the reaction SiH2Cl2* → SiHCl2* + H* on Si-terminated MnP-type RhSi(011) (axes b < a < c) precovered with 4.4 CH2CHCH2 per nm² (slab cell with a surface area of 1.58 nm²) was studied in rev-vdW-DF2 (remark: the layer rearranges into a higher form than its reference, and a lower one may exist; DFT didn't follow the whole path), where its length of the breaking Si-H bond in the transition state equals 1.54 angstrom, its rigid-slab imaginary frequency at the first-order saddle point, given as a positive number equals 36 cm-1, its total net Bader charge of the adsorbed species in the TS geometry equals -0.07 e and its zero-point energy correction to the forward activation energy equals -0.03 eV.
Within DFT (r2SCAN), a Ge dangling bond with three Ge back-bonds in the near-interface region of Ge(001) covered by Al<sub>2</sub>O<sub>3</sub> (0.7 Å into the Ge from interface 1, the upper (001) face of Ge against Al2O3, total charge 0, reaction: Ge-H + H2O → Ge-OH + H2) (remark: one path at one site in one model; an end point may not be fully relaxed; the climb out of an intermediate well exceeds this barrier; more than one step, with one saddle converged; not checked against measurements) is found to have a barrier height for the reverse reaction of 0.96 eV.
Within DFT (r2SCAN), an O atom (bonded to 2 Ga and 1 Zn; 2.94 Å from the defect) at an O vacancy holding two H (charge +2; as one H on metal and a hydroxyl; the missing O was bonded to 3 Ga; nearest metals Ga at 1.9 Å, Ga at 2.0 Å, Ga at 2.1 Å, Zn at 3.0 Å and Ga at 3.1 Å) in amorphous Ga-Zn oxide (Ga:Zn = 5:1) (remark: such values missed their lab check; a learned potential made the glass) is found to have a ¹⁷O quadrupolar coupling constant C_Q of 5.89 MHz and an EFG asymmetry parameter η of 0.42.
One H2O molecule in amorphous As2Se3 (at one cell's lowest site, centred 3.02 Å from the nearest atom of the undisturbed glass, closest contact H to Se 2.50 Å) was studied in r2SCAN on r2SCAN+rVV10 geometries (remark: not checked against measurements; a learned potential made the glass), where its incorporation energy relative to the isolated gas species (negative if bound) equals -0.42 eV.
Within TASK on r2SCAN geometries, As-doped CdTe (F-43m, 2.3×10²⁰ cm⁻³, 1.56% of Te sites substituted) (periodic doping, neutral charge state, lattice vectors held at pristine r2SCAN+rVV10 values, SOC off) (remark: not checked against measurements) is found to have a Fermi energy measured down from the top of the valence band in the dopant-free host with as many holes and a uniform neutralizing background of 0.081 eV.
Within LAK on r2SCAN geometries, a Zn atom (bonded to 3 O; to 4 O without the defect; 3.16 Å from the defect) at an O vacancy holding two H (charge 0; as two H on metals; the missing O was bonded to 1 In and 3 Zn; nearest metals Zn at 1.8 Å, In at 1.9 Å, Zn at 2.0 Å, Zn at 3.2 Å and Zn at 3.2 Å) in amorphous InGaZnO4 of low density (4.75 g/cm³) (remark: such values missed their lab check; a learned potential made the glass; includes a lasting rearrangement of the glass) is found to have a ⁶⁷Zn C_Q of 46.6 MHz.
A C atom (in C5H7O2; bonded to H and 2 C) of reacted acetylacetone (enol) (split into C5H7O2 (on Si) and H (on Si)) on unpassivated Si(111) surface in the 2×2 adatom–rest-atom structure (adsorption density 0.65 nm⁻²) was studied in HSE06 ΔSCF on r2SCAN+rVV10 geometries (remark: the real surface's full reconstruction is left out; other products may be lower; less sure, as electrons probably drifted into a level that the hole pulls down), where its E<sub>B</sub>(C 1s) (adsorbate-free surface E<sub>vac</sub> = 0, calibrated to one experimental line) equals 289.91 eV.
Within PBEsol ΔSCF on r2SCAN+rVV10 geometries, a surface Mo atom (bonded to 10 Mo, and to Co of the adsorbate; 0.1 Å above the adsorbate-free surface's top heavy atom) beside intact adsorbed CoCp2 on bare Mo(110) slab (adsorption density 0.89 nm⁻²) (remark: its lab check passed, but had no case like this; partly dissociated, with a bond stretched by over 18%) is found to have a Mo 3d5/2 binding energy (referenced to the Fermi level, calibrated to one measured line) of 227.84 eV and a Mo 3d5/2 binding energy shift relative to the substrate peak of -0.05 eV.